Computed values

tetragonal FeGa3 (space group P42/mnm) (on the lattice of OsGa3) was studied in DFT-HSE06, where its calculated VBM–CBM gap equals 0.9 eV. monoclinic InOF (space group P21/c) was studied in DFT-HSE06 (remark: doubtful), where its calculated VBM–CBM gap equals 2.8 eV. Within DFT-r2SCAN, NbPtIn (space group F-43m) is found to have a calculated VBM–CBM gap of 0.7 eV. Within DFT-PBEsol, Rb3BAs2 (space group C2/c) is found to have a calculated VBM–CBM gap of 1.4 eV.